DFT-PBEsol predicts that the (11-20) surface plane of Ga5N2PAs2 [#160] (7.3 Å thick film) has an ionization potential of 5.16 eV.
rSCAN predicts that the (010) surface plane of GeO2 [#9] (13.4 Å thick film) (remark: doubtful: the cells may differ in a second way, such as a distortion that only some of them made, so their differences needn't come from the stated change) has an ionization potential of 7.84 eV.
DFT (LDA) gives the (100) surface plane of Pb4SnSe5 [#12] (12.4 Å thick film) an ionization potential of 4.82 eV.
r2SCAN+D3(BJ)-ATM gives the (001) surface of Lu2TiO5 [Cmcm] (15.4 Å film) an ionization potential of 4.53 eV.
BEEF-vdW predicts that the (111) surface plane of antifluorite Mg2C (15.7 Å thick film) has an ionization potential of 3.19 eV.
DFT-r2SCAN gives the (010) surface plane of Cd4S3Te [#8] (10.6 Å thick film) an ionization potential of 5.97 eV.
DFT-r2SCAN gives the (010) surface of MgCuInTe3 [Cm] (6.6 Å film) an ionization potential of 5.03 eV.
DFT-r2SCAN predicts that the (001) surface of Y2PbTe4 [C2/m] (13.6 Å film) has an ionization potential of 5.58 eV.
HISS predicts that the (10-10) surface plane of CsMgBr3 [#194] (6.5 Å thick film) has an ionization potential of 7.02 eV.
HSEsol gives the (100) surface plane of CsThS2F [#11] (7.9 Å thick film) an ionization potential of 5.82 eV.
DFT-r2SCAN gives Bi substituting for Re in a sheet of ZrReS4 (1 in 6) an ionization potential of 5.90 eV.
BEEF-vdW gives the (010) surface plane of Zn4SSe3 [#8] (7.9 Å thick film) an ionization potential of 6.07 eV.
HSE12 gives the (100) surface plane of La2GeS5 [#55] (7.7 Å thick film) an ionization potential of 6.89 eV.
HISS gives the (100) surface plane of Cs2PdI2Cl4 [#139] (16.1 Å thick film) an ionization potential of 7.55 eV.
DFT (LDA) predicts that the (010) surface plane of YO2 [#12] (3.7 Å thick film) has an ionization potential of 4.81 eV.
DFT-PBEsol predicts that the (100) surface plane of AcOBr [#129] (10.7 Å thick film) has an ionization potential of 5.31 eV.
HSE12s predicts that the (100) surface of Hg3Zn2Te5 [Imm2] (8.9 Å film) has an ionization potential of 5.55 eV.
DFT-HSE06 gives a neutral oxygen-site vacancy (2-fold site) in a sheet of HfMo2O8 (supercell of 33 atoms) an ionization potential of 7.23 eV.
DFT-r2SCAN gives the (110) surface of B2PAs [I-42d] (11.5 Å film) an ionization potential of 5.55 eV.
WC predicts that the (100) surface plane of Mg5Se4Te [#119] (4.3 Å thick film) has an ionization potential of 5.66 eV.
mTASK gives a freestanding sheet of MgGeO3 [#11] (1-layer) an ionization potential of 8.23 eV.
vdW-DF2 gives the (11-20) surface plane of MgCdZn2Te4 [#156] (8.8 Å thick film) an ionization potential of 5.77 eV.
DFT (LDA) gives the (110) surface plane of rock-salt PbS (12.5 Å thick film) an ionization potential of 4.81 eV. In the lab, PbS (Fm-3m) shows an ionisation energy of 5 eV (photoemission threshold).
DFT-HSE06 predicts that the (11-20) surface of Cd3ZnS3Te [R3m] (12.4 Å film) has an ionization potential of 6.48 eV.
HISS predicts that the (001) surface of KHSeO3 [P-1] (11.7 Å film) has an ionization potential of 6.77 eV.
DFT-PBEsol gives the (100) surface of Ga5NAs4 [Imm2] (5.8 Å film) an ionization potential of 5.10 eV.
DFT-PBEsol gives the (11-20) surface plane of In5N2As2Sb [#160] (6.0 Å thick film) an ionization potential of 4.67 eV.
DFT-r2SCAN gives the (010) surface plane of Mg2HgSe3 [#9] (12.7 Å thick film) an ionization potential of 6.30 eV.
DFT-PBEsol gives the (010) surface plane of Mg3S2Se [#71] (13.2 Å thick film) an ionization potential of 5.10 eV.
DFT (LDA) predicts that the (010) surface of Mg5CdS6 [C2/m] (5.5 Å film) has an ionization potential of 4.62 eV.
vdW-DF3-opt2 gives the (100) surface plane of BaCrO4 [#141] (11.7 Å thick film) an ionization potential of 7.03 eV.
DFT-HSE06 predicts that the (100) surface plane of AgZnPO4 [#82] (5.1 Å thick film) has an ionization potential of 7.86 eV.